First-principles data

Within r²SCAN, TmAgSe2 (P212121) is found to have an occupation n_4d per Ag atom of 9.8, a DOS-weighted average of E − E_VBM over occupied Ag 4d states of -3.60 eV, an occupation n_5d per Tm atom of 1.8, an occupation n_4p per Se atom of 4.8 and a DOS-weighted average of E − E_VBM over occupied Se 4p states of -2.78 eV.
KNa₂CuF₆ (P2₁/c) was studied in HSE, where its theoretical direct band gap equals 4.41 eV.
Within r²SCAN, MnNi₂Rh₃ (Cmmm) is found to have a product of resistivity and electron mean free path along the least favourable axis of 13.2 ×10⁻¹⁶ Ω m².
Within r²SCAN, SrAg8Al4 (I4/mmm) is found to have a mean Sr Bader volume of 17.9 Å3, a mean Ag Bader volume of 21.0 Å3 and a mean Al Bader volume of 12.7 Å3.